Task: estimate the rSCAN result for RuSn₂ (Fm3̄m).
Answer: formation energy 0.0 eV per atom

Q: What does DFT-r2SCAN give for TiNi₂Pd (P4/mmm)?
A: The volume is 13 Å³ per atom.

Task: estimate the DFT-HSE06 result for NbWPtCu (Pmm2).
Answer: volume 15 Å³ per atom

Q: What does PBEsol+SOC give for UMn2Ge2 (I4/mmm) (+3.6% biaxial strain in the (001) plane) (remark: doubtful: the run may have ended in a false, metastable or unconverged electronic or spin state)?
A: The largest orbital moment on one atom, in size is 1.973 μB.